Within r²SCAN, a neutral S vacancy (next to 3 Mn) in a sheet of TiMn2S6 (27-atom cell, from the pure elements) is found to have a ΔEf of 1.07 eV.
Within WC, a neutral Te vacancy in SnSTe (Imma) (36-atom cell, from the pure elements) (remark: doubtful: it includes the strain energy of another functional's geometry) is found to have a ΔEf of 0.69 eV.
Within PET-OMat-S (machine-learned potential), the neutral point defect V_S in ordered ZrS0.4Se1.6 (C2/m) (30-atom cell, from the pure elements) (remark: doubtful: it includes the strain energy of another functional's geometry) is found to have a ΔEf of 2.91 eV.
Within PET-MAD-S 1.6 (machine-learned potential), the neutral point defect Ga_Ag in Sc4Au2AgGa (R-3m) (32-atom cell, from the pure elements) is found to have a ΔEf of -0.66 eV.
The neutral point defect Al_La in LaY2AlC (P4/mmm) (40-atom cell, from the pure elements) was studied in TM (remark: doubtful: it includes the strain energy of another functional's geometry), where its ΔEf equals 1.46 eV.
The neutral point defect V_Ag in AgAl2Te4 (P-42m) (28-atom cell, from the pure elements) was studied in mBEEF (remark: doubtful: it includes the strain energy of another functional's geometry), where its ΔEf equals -0.27 eV.
Within r²SCAN, the neutral point defect V_Cs in CsNaHgTe2 (C2/m) (30-atom cell, from the pure elements) is found to have a ΔEf of 3.67 eV.
The neutral point defect V_La in LaNiGe (P63/mmc) (24-atom cell, from the pure elements) was studied in PBEsol, where its ΔEf equals 4.48 eV.
Within MACE-MPA-0 (machine-learned potential), a neutral Hg vacancy (site 2 of 3) in Cd2Hg3ZnSe6 (P3m1) (36-atom cell, from the pure elements) is found to have a ΔEf of 1.27 eV.
The neutral point defect v_Mo in V6MoFe (P4/mmm) (32-atom cell, from the pure elements) was studied in HSE06 (remark: doubtful: it includes the strain energy of another functional's geometry), where its ΔEf equals 4.19 eV.
The neutral point defect V_As (next to 4 Al) in GaAl3As2P2 (Pm) (32-atom cell, from the pure elements) was studied in PBEsol+D3(BJ) (remark: doubtful: it includes the strain energy of another functional's geometry), where its ΔEf equals 4.06 eV.
The neutral point defect V_Ta in Ti2TaRu4Al (R3m) (32-atom cell, from the pure elements) was studied in LAK (remark: doubtful: it includes the strain energy of another functional's geometry), where its ΔEf equals 4.62 eV.
Within HSE06, the neutral point defect V_Y in YAu2Si2 (I4/mmm) (25-atom cell, from the pure elements) (remark: doubtful: it includes the strain energy of another functional's geometry) is found to have a ΔEf of 4.00 eV.
The neutral point defect Mo_Ir (next to 12 Ir) in MoIr7 (Fm-3m) (32-atom cell, Ir-rich) was studied in rMS-RPBEl (remark: doubtful: it includes the strain energy of another functional's geometry), where its ΔEf equals -0.02 eV.
Within HSE06+D3(BJ), the neutral point defect V_Zr (next to 6 S) in Zr2Pt3S5Se5 (P3m1) (45-atom cell, from the pure elements) (remark: doubtful: it includes the strain energy of another functional's geometry) is found to have a ΔEf of 10.44 eV.
The neutral point defect V_Ta in Hf3TaRu4 (P4/mmm) (32-atom cell, from the pure elements) was studied in r²SCAN (remark: doubtful), where its ΔEf equals 1.75 eV.